First-principles data

DD-PBE0 on HSE06 geometries predicts that interstitial F next to interstitial O in 4H-SiC (P63mc) (4H polytype, charge 0, spin 1/2, about Cs symmetry, nucleus: Si with 4 C at 1.88 to 1.91 Å, 4.6 Å from the atom with the most spin) (remark: this charge is never the stable one) has a net spin on the atom (in its Voronoi cell) of 0.025 electrons.
HSE06 at r2SCAN's lattice gives Sc on Al's site next to interstitial H in wurtzite AlN (P63mc) (charge -1, Cs symmetry, local vibrational mode: the 2nd highest of 3) a harmonic wavenumber of 1532 cm-1.
B3LYP-D4/C-PCM with 12 explicit outer waters gives [Y(C2H4NO2)(H2O)6]²⁺(aq) (dodecahedral, singlet, ligand bound by 1 amine N and 1 carboxyl O; ligand, in any protonation state: glycinate) a mean bond length from Y to the ligand's carboxyl O of 2.312 Å, a mean bond length from Y to the ligand's amine N of 2.523 Å, a mean bond length from Y to water of 2.420 Å, a number of hydrogen bonds donated to the outer waters of 12 and a number of hydrogen bonds accepted from the outer waters of 4.
ωB97X-D3(BJ) predicts that gaseous SeOF2⁻ (doublet, anion of: difluorooxoselenium) has a Hirshfeld charge on the Se atom of 0.24 e, a Hirshfeld charge on the O atom of -0.41 e, a Hirshfeld charge on each F atom of -0.42 e, a Hirshfeld spin population on the Se atom of 0.59, a Hirshfeld spin population on the O atom of 0.34 and a Hirshfeld spin population on each F atom of 0.04.
HSE06-D3(BJ)//r2SCAN+rVV10 predicts that an inhibitor layer of pivalic acid (bound by tBuCOOH + OH* → C5H9O2* + H2O) on methylated amorphous SiO2 with 2.8 Si-CH3/nm² and 1.4 OH/nm² (model of SiOCH) (1.45 nm² cell) (remark: r2SCAN+rVV10 missed its lab check on layers' densities and losses; another form might fill its gaps; one patch of a glass that a learned potential made; the slab may have a lower form; this layer may not form) has a saturation coverage (until sites run out or further molecules gain over 0.6 eV less than the first) of 0.7 molecules per nm².
scalar-relativistic r2SCAN gives a neutral Mg atom interacting with a neutral Te atom in vacuum (lowest electronic state found, spin-unrestricted) a net number of unpaired spins (2.2 Å apart) of 0.00 and a net number of unpaired spins (2.4 Å apart) of 0.00.
HSE06 on HSE06+D3(BJ) geometries predicts that an S atom (bonded to 3 W at 2.39 to 2.40 Å; 1.6 Å into the monolayer WS2 from the interface) in a stack of amorphous HfO2 on monolayer WS2 (remark: one small model of the interface) has an intrinsic-atomic-orbital (IAO) charge of S (ground state) of -0.21 e.
r2SCAN ΔSCF on r2SCAN+rVV10 geometries gives a surface Hf atom (bonded to 6 O, and to O of the adsorbate; 1.8 Å below the adsorbate-free surface's top heavy atom) beside intact adsorbed tBuCOOH on hydroxylated (-111) face of monoclinic-phase HfO2 bearing 2.3 terminal and 2.3 bridging OH groups per square nanometer (coverage 0.76 per nm²) (remark: its lab check passed, but had no case like this; at best metastable, as a reacted form is lower; less sure for a transition metal in a compound) a core-level Hf 4f7/2 binding-energy shift (relative to the substrate's own line) of 0.21 eV, an initial-state part of the Hf 4f7/2 shift (relative to the substrate's own line) of 0.16 eV and a final-state (screening) part of the Hf 4f7/2 shift (relative to the substrate's own line) of 0.05 eV.
DFT (r2SCAN) gives a Ga atom (bonded to 4 O; 3.32 Å from the defect) at interstitial H (charge -1; as H on metal; nearest metals Zn at 1.6 Å, Zn at 1.8 Å, Zn at 2.6 Å, Ga at 2.9 Å and Zn at 3.2 Å) in amorphous Ga-Zn oxide (Ga:Zn = 1:5) (remark: such values missed their lab check; a learned potential made the glass; usually not the lowest form at this charge) a quadrupole coupling C_Q of ⁷¹Ga of -12.8 MHz and a field-gradient asymmetry η of 0.56.
DFT (r2SCAN) gives an O atom (bonded to 2 In and 1 Ga; 2.87 Å from the defect) at an O vacancy holding two H (charge +2; as one H on metal and a hydroxyl; the missing O was bonded to 2 In and 1 Ga; nearest metals Ga at 1.8 Å, In at 2.1 Å, In at 3.0 Å, Ga at 3.7 Å and Ga at 3.7 Å) in amorphous InGaZnO4 (remark: not checked against measurements; a learned potential made the glass; without the cell's charged background, about 0.2 eV higher per unit of positive charge; with the core hole its sign may differ) an initial-state O 1s binding-energy shift (relative to its element's mean in the defect-free film) of -0.22 eV and an initial-state O 1s binding-energy shift (relative to the same atom without the defect) of 0.09 eV.
harmonic transition-state theory on RPBE//rev-vdW-DF2 predicts that the reaction C2* → 2 C* on Si-terminated HfSi(210) (axes b < c < a) (remark: the saddle has no imaginary mode on a rigid slab; the surface itself rearranges) has a log10 of the forward rate constant in s⁻¹ (200 °C) of -4.7, a log10 of the forward rate constant in s⁻¹ (300 °C) of -1.5 and a log10 of the forward rate constant in s⁻¹ (400 °C) of 0.8.
ωB97M-V//ωB97X-D3(BJ) gives the dipolar dissociation (DD) channel e⁻ + GaHCl2 → Cl⁻ + [GaHCl]⁺ + e⁻ (gas phase) (remark: not checked against measurements) a thermochemical threshold energy at 0 K of 8.24 eV.